Calculated properties

Mo2TaTi in Cmcm, (110) slab, 10.3 Å thick film
functional: rev-vdW-DF2
computed bandgap: 0.00 eV

Al4InP2As3 in Imm2
functional: HSE06 hybrid DFT
computed bandgap: 1.87 eV

Sr4SbBr5 in C2/m, (010) slab, 9.2 Å thick film
functional: HSE06 hybrid DFT
computed bandgap: 1.69 eV

CuBaGe3 in Fmm2
functional: HSE06 hybrid DFT
computed bandgap: 0.00 eV

PtPd8Sn2, (001) film, about 12 Å thick (on the ordered crystal's own axes), with Cu for the outermost Pd
functional: HSE12s
computed bandgap: 0.00 eV

cadmium bromide in P63mc, sheet, 2-layer slab
functional: rVV10
computed bandgap: 2.71 eV
expt.: bulk CdBr2 (R-3m): band gap 4.5 eV

AlGa3Te3S in Cm
functional: rev-vdW-DF2
computed bandgap: 0.63 eV

Ti2ZnN in P63/mmc, (10-10) surface, 7.8 Å film
functional: r2SCAN meta-GGA
computed bandgap: 0.00 eV

In3AgAu2Ca3 in P-62m
functional: HSE06 hybrid DFT
computed bandgap: 0.00 eV

Sr2P in Fd-3m, (001) slab, 6.2 Å thick film
functional: r²SCAN+D3(BJ)
computed bandgap: 0.00 eV

LaCuO3 in P21/c, (100) surface, 12.8 Å film
functional: HISS
computed bandgap: 3.46 eV

TlRbI2 in R-3m, (10-10) slab, 8.7 Å thick film
functional: N12-SX
computed bandgap: 3.17 eV